{"formula": "MgBaB2O5", "sg": "C2, monoclinic", "case": "+1% biaxial (100) strain at constant perpendicular cell length", "xc": "SevenNet-0+D3(BJ) (machine-learned potential)", "remark": "without LO-TO splitting", "highest Γ-point phonon frequency [cm⁻¹]": 1313}
{"formula": "B2 RuAl", "sg": "Pm-3m", "xc": "CHGNet 0.3.0 (machine-learned potential)", "remark": "without LO-TO splitting", "highest Γ-point phonon frequency [cm⁻¹]": 164}
{"formula": "Li5NBr2", "sg": "Immm, orthorhombic", "case": "+2.25% shear, axes [010] and [100]", "xc": "HSE06", "remark": "without LO-TO splitting", "highest Γ-point phonon frequency [cm⁻¹]": 657}
{"formula": "CuBa4LiC2O10", "sg": "I-42m, tetragonal", "case": "uniaxial strain ε = -0.75% along [100]", "xc": "PBEsol", "remark": "without LO-TO splitting", "highest Γ-point phonon frequency [cm⁻¹]": 1446}
{"formula": "In2AgCuS2Se2", "sg": "P1, triclinic", "xc": "PBEsol", "remark": "without LO-TO splitting", "highest Γ-point phonon frequency [cm⁻¹]": 302}
{"formula": "ZnRuNbHf", "sg": "I4/mmm, tetragonal", "case": "+1.12% shear, axes [001] and [110]", "xc": "PBEsol", "remark": "without LO-TO splitting", "highest Γ-point phonon frequency [cm⁻¹]": 217}
{"formula": "L12 Fe3Pt", "sg": "Pm-3m", "case": "-1.2% biaxial strain in the (110) plane", "xc": "PBEsol", "remark": "without LO-TO splitting", "highest Γ-point phonon frequency [cm⁻¹]": 301}
{"formula": "Heusler NbCo2Al", "sg": "Fm-3m", "xc": "PBEsol", "remark": "without LO-TO splitting", "highest Γ-point phonon frequency [cm⁻¹]": 323}
{"formula": "Mo2SSe3", "sg": "P-3m1, trigonal", "xc": "rVV10", "remark": "without LO-TO splitting", "highest Γ-point phonon frequency [cm⁻¹]": 349}
{"formula": "HfIr2Ga", "sg": "I4/mmm", "case": "-2.4% biaxial strain in the (001) plane", "xc": "PBEsol", "remark": "without LO-TO splitting", "highest Γ-point phonon frequency [cm⁻¹]": 213}
{"formula": "Cu4Si", "sg": "I4/m", "case": "+2.25% uniaxial strain along [001]", "xc": "PBEsol", "remark": "without LO-TO splitting", "highest Γ-point phonon frequency [cm⁻¹]": 283}
{"formula": "NiTi2", "sg": "I4/mcm, tetragonal", "case": "using the Hf2Ni cell parameters", "xc": "HSE12s", "remark": "without LO-TO splitting", "highest Γ-point phonon frequency [cm⁻¹]": 196}
{"formula": "Cu3V", "sg": "Pm-3m, cubic", "xc": "rVV10", "remark": "without LO-TO splitting", "highest Γ-point phonon frequency [cm⁻¹]": 246}
{"formula": "AgSbSe", "sg": "Pnma, orthorhombic", "xc": "PBEsol", "remark": "without LO-TO splitting", "highest Γ-point phonon frequency [cm⁻¹]": 221}
{"formula": "Zn2CuPd", "sg": "P4/mmm, tetragonal", "xc": "rev-vdW-DF2", "remark": "without LO-TO splitting", "highest Γ-point phonon frequency [cm⁻¹]": 217}
{"formula": "ZnSb2S", "sg": "R3m, rhombohedral", "xc": "rVV10", "remark": "without LO-TO splitting", "highest Γ-point phonon frequency [cm⁻¹]": 262}
{"formula": "WSn3S6Se2", "sg": "P3m1, trigonal", "xc": "r²SCAN+rVV10", "remark": "without LO-TO splitting", "highest Γ-point phonon frequency [cm⁻¹]": 371}
{"formula": "CeSH", "sg": "P63/mmc, hexagonal", "xc": "PET-OMat-S (machine-learned potential)", "remark": "without LO-TO splitting", "highest Γ-point phonon frequency [cm⁻¹]": 1082}
{"formula": "rock-salt TaC", "sg": "Fm-3m", "case": "-1% biaxial strain in the (110) plane", "xc": "r2SCAN", "remark": "without LO-TO splitting", "highest Γ-point phonon frequency [cm⁻¹]": 574}
{"formula": "Nb4AsP3", "sg": "Pmm2", "case": "-4.5% biaxial strain in the (001) plane", "xc": "HSE06", "remark": "without LO-TO splitting", "highest Γ-point phonon frequency [cm⁻¹]": 422}
{"formula": "Al5As2P3", "sg": "R3m, rhombohedral", "case": "+1.5% biaxial (0001) strain at constant perpendicular cell length", "xc": "r2SCAN", "remark": "without LO-TO splitting", "highest Γ-point phonon frequency [cm⁻¹]": 453}
{"formula": "MgAs2O6", "sg": "P-31m, trigonal", "xc": "rev-vdW-DF2", "remark": "without LO-TO splitting", "highest Γ-point phonon frequency [cm⁻¹]": 712}
{"formula": "AgNi2Ir", "sg": "R-3m, rhombohedral", "xc": "PBEsol", "remark": "without LO-TO splitting", "highest Γ-point phonon frequency [cm⁻¹]": 259}
{"formula": "KRb2TeH", "sg": "P4/mmm, tetragonal", "case": "uniaxial strain ε = +3% along [100]", "xc": "r²SCAN+D3(BJ)-ATM", "remark": "without LO-TO splitting", "highest Γ-point phonon frequency [cm⁻¹]": 733}